Simulation summary

Task: estimate the r2SCAN with HSE06 band edges result for a Br-for-S substitution (BrS) in BaRh2Ge4S6 in #61 (Wyckoff 8c, x = 0.0, y = 0.55, z = 0.0, in the chemical potential limit that most favors the defect).
Answer: E_f(q = +1, E_F = E_VBM) -0.14 eV

Task: estimate the r2SCAN with HSE06 band edges result for a W-for-As substitution (WAs) in orthorhombic As2O5 (4a position with (x, y, z) = (0.12, 0.65, 0.9)) (remark: further charges may be stable).
Answer: ZPL energy for hole capture by the 0 charge state 2.84 eV, relaxation energy E_rel (hole capture, initial charge 0) 0.78 eV, mean phonon energy E_ph for capture of a hole by the 0 charge state 94 meV, Huang–Rhys factor (lower bound) for hole capture in the 0 charge state 8.3, classical NMP hole-capture barrier (initial charge state 0) 1.36 eV and luminescence peak if a centre of charge 0 captures a hole radiatively 2.06 eV